formula & symmetry & case & functional & surface relaxation Δz of the outer Y atoms (relative to the slab center, outward positive) [Å] \\
\hline
Y5Pd2In4 & Pbam & (100) surface, ending in Y over In & r²SCAN & -0.46 \\